Calculated properties

We ran r2SCAN+DMFT at 600 K with a fixed double counting on Sr3Lu2Fe2Nb2As2N6S (space group Immm) and found that its share of the density of states projected onto magnetic ions at the poorer gap edge in dynamical mean-field theory (0 if there is no gap or a wide band sets it) is 0.00 %.